Computed values

GaAl$_{3}$P$_{2}$As$_{2}$ (Amm2), neutral vacancy on the Al sublattice (site 2 of 2), 32-atom host supercell, chemical potentials taken from the elemental phases by PET-OMat-S (machine-learned potential) => formation enthalpy 4.35 eV
magnesium gold antimonide MgAuSb (I-4m2), neutral vacancy on the Au sublattice, (001) biaxial strain ε = -2%, 24-atom cell, relative to the pure elements by DFT-PBEsol => formation enthalpy 0.71 eV
Nb-Ru-Ir compound NbRuIr$_{2}$ (P4/mmm), neutral vacancy on the Ir sublattice, 32-atom host supercell, chemical potentials taken from the elemental phases by DFT-PBEsol => formation enthalpy 3.59 eV
Sr-Cu compound Sr$_{2}$Cu (C2/m), neutral interstitial O atom, 36-atom simulation cell, Cu-rich chemical potentials by DFT-PBEsol => formation enthalpy -4.98 eV
Ag$_{3}$AsO$_{4}$ (P-1), neutral vacancy on the O sublattice (site 3 of 4), 32-atom host supercell, chemical potentials taken from the elemental phases by DFT-PBEsol => formation enthalpy 1.50 eV
barium calcium bismuth bromide BaCaBiBr (R-3m), neutral Br antisite on the Bi site, 32-atom host supercell, chemical potentials taken from the elemental phases by MACE-MPA-0 (machine-learned potential) => formation enthalpy -0.12 eV
BaB$_{2}$SiSe$_{6}$ (P1), neutral vacancy on the Se sublattice (site 1 of 6), 30-atom host supercell, chemical potentials taken from the elemental phases by PET-OMat-S+D3(BJ) (machine-learned potential) => formation enthalpy 2.14 eV
lanthanum bismuth iron oxide La$_{2}$BiFeO$_{6}$ (R3), neutral Bi antisite on the La site (site 2 of 2), 30-atom host supercell, chemical potentials taken from the elemental phases by DFT-PBEsol => formation enthalpy 5.34 eV